Computed values

crystal & system & theory & remark & BDE(0 K) [eV] \\
\hline
the gas-phase dissociation Ru(acac)2(CO) → Ru(acac)(CO) + acac & acac: acetylacetonato & PBE0-D3(BJ)//ωB97X-D3(BJ) & not checked against measurements & 3.73 \\
the gas-phase dissociation CoCp → Co + Cp & - & ωB97M-V//ωB97X-D3(BJ) & not checked against measurements; unsure, as CCSD(T) disagrees & 3.07 \\
removal of H$_{2}$O from gaseous HfCl$_{4}$(OH$_{2}$) to leave HfCl$_{4}$ & - & r2SCAN-D4//ωB97X-D3(BJ) & not checked against measurements & 0.62 \\
removal of OH from gaseous BCl(OH)$_{2}$ to leave BCl(OH) & - & PBE0-D3(BJ)//ωB97X-D3(BJ) & not checked against measurements & 6.12 \\
gas-phase dissociation CoH(chd) → Co(chd) + H & chd: 1,3-cyclohexadiene & r2SCAN-D4//ωB97X-D3(BJ) & not checked against measurements; a ground state's spin is unsure & 3.12 \\
the gas-phase dissociation ZrF4(thf) → ZrF3(thf) + F & thf: tetrahydrofuran & B2GP-PLYP-D3(BJ)//ωB97X-D3(BJ) & not checked against measurements & 6.78 \\
gas-phase dissociation MoMeF2 → MoMeF + F & - & B2GP-PLYP-D3(BJ)//ωB97X-D3(BJ) & not checked against measurements & 5.44 \\
the gas-phase dissociation Si(NH2)2 → Si(NH2) + NH2 & - & B2GP-PLYP-D3(BJ)//ωB97X-D3(BJ) & not checked against measurements & 4.22 \\
gas-phase dissociation MgMe(NH2) → MgMe + NH2 & - & CCSD(T)//ωB97X-D3(BJ) & not checked against measurements & 3.66 \\
gas-phase dissociation VCl3(SMe) → VCl3 + SMe & - & PBE0-D3(BJ)//ωB97X-D3(BJ) & not checked against measurements & 2.23 \\
gas-phase dissociation AlH2(OMe) → AlH2 + OCH3 & - & PBE0-D3(BJ)//ωB97X-D3(BJ) & not checked against measurements & 4.64 \\
the gas-phase dissociation SnF2Br2 → SnF2Br + Br & - & ωB97M-V//ωB97X-D3(BJ) & not checked against measurements & 2.94 \\